Computed values

r2SCAN+rVV10 gives ethylene glycol adsorbed on α-cristobalite SiO2(101) with 4.9 single silanols per nm² (adsorbed without dissociation, 0.61/nm²) a shortest H-bond distance r(H···O), surface-donated of 1.62 Å, a largest Δd(C-O) on adsorption of 0.022 Å and a largest Δd(O-H) on adsorption of 0.019 Å.